[vdW-DF2] Ru-Fe-Al compound Ru2FeAl (R-3m), Co substituting for Fe, sublattice concentration 1/8 (remark: doubtful: it includes the strain energy of another functional's geometry): substitution energy = 0.51 eV
[HSE06] stannite-type Cu2ZnSiTe4, Ga substituting for Cu, sublattice concentration 1/8 (remark: doubtful: it includes the strain energy of another functional's geometry): substitution energy = 2.13 eV
[TM] TaCo2 (Fd-3m), In substituting for Co, 1 in 16 (remark: doubtful: it includes the strain energy of another functional's geometry): substitution energy = 1.45 eV
[BEEF-vdW] A15 Nb3In, Ta substituting for Nb, sublattice concentration 1/24 (remark: doubtful: it includes the strain energy of another functional's geometry): substitution energy = 0.18 eV
[PBEsol] tantalum telluride TaTe4 (Cccm), Co substituting for Ta, sublattice concentration 1/8: substitution energy = 2.00 eV
[HSE06] A15 V3Pt (Pm-3n), Pd substituting for V, 1 in 24: substitution energy = 0.36 eV
[PET-MAD-S 1.6+D3(BJ) (machine-learned potential)] In7P5As2 (I-4m2), Pb substituting for In (site 2 of 4), 1 in 14: substitution energy = 1.34 eV
[SCAN+rVV10] lithium vanadium nitride LiVN2 (I-42d), Hg substituting for Li, sublattice concentration 1/8 (remark: doubtful: it includes the strain energy of another functional's geometry): substitution energy = 3.72 eV
[MACE-MPA-0 (machine-learned potential)] titanium tin telluride TiSnTe4 (I-4), In substituting for Sn, sublattice concentration 1/5: substitution energy = -0.08 eV
[WC] Na5CuO2S (P4/mmm), Ag substituting for Cu, sublattice concentration 1/4 (remark: doubtful: it includes the strain energy of another functional's geometry): substitution energy = 0.66 eV
[r2SCAN] Y-Nb-Ir compound Y2NbIr3 (P6_3/mmc), Sc substituting for Y, sublattice concentration 1/12 (remark: doubtful: it includes the strain energy of another functional's geometry): substitution energy = 0.01 eV
[PET-OMAD-S (machine-learned potential)] Ag2SnSTe2 (Cm), Se substituting for Te, 1 in 12: substitution energy = -0.26 eV
[LDA] Sr-Ag-Ga compound SrAg8Ga4 (P-1), Cu substituting for Ag (10-fold site), sublattice concentration 1/16 (remark: doubtful: it includes the strain energy of another functional's geometry): substitution energy = 0.17 eV
[HSE06+D3(BJ)] monoclinic As2Se3 (P2_1/c), Co substituting for As (site 1 of 2), sublattice concentration 1/16 (remark: doubtful: it includes the strain energy of another functional's geometry): substitution energy = 0.87 eV
[r2SCAN+rVV10] Zr5Co2Ga (I4/mcm), Zn substituting for Ga, 1 in 4: substitution energy = 0.96 eV
[r2SCAN] Y-Ru-Ga compound YRuGa3 (Pm-3m), Al substituting for Ga (14-fold site), sublattice concentration 1/18: substitution energy = 0.27 eV
[r2SCAN+D3(BJ)] NaGeSbO5 (C2/c), Al substituting for Ge, sublattice concentration 1/6: substitution energy = -0.94 eV
[r2SCAN] Ca-Pd-Au compound CaPd2Au4 (I4/mmm), Zn substituting for Au, sublattice concentration 1/16: substitution energy = -0.34 eV
[TM] Sc8C3O (R-3m), Ta substituting for Sc (next to 3 C), 1 in 16 (remark: doubtful: it includes the strain energy of another functional's geometry): substitution energy = -0.03 eV
[HSE06] Zn3Al (P4/mmm), Ni substituting for Zn (next to 4 Al and 8 Zn), 1 in 24 (remark: doubtful): substitution energy = -0.90 eV
[vdW-DF3-opt2] LaPt4Zn (Cmmm), Cu substituting for Zn, 1 in 6 (remark: doubtful: it includes the strain energy of another functional's geometry): substitution energy = 0.71 eV
[PET-MAD-S 1.6 (machine-learned potential)] Sc2AsSb (R-3m), Ge substituting for Sb, 1 in 7: substitution energy = 0.96 eV
[r2SCAN] Ti2RhCuAl8 (P4/mmm), Hg substituting for Al (next to 5 Al, 2 Rh and 2 Ti), 1 in 16: substitution energy = 0.57 eV
[LDA] SrCa5Se6 (C2/m), Cl substituting for Se (site 1 of 2), 1 in 18 (remark: doubtful: it includes the strain energy of another functional's geometry): substitution energy = -0.02 eV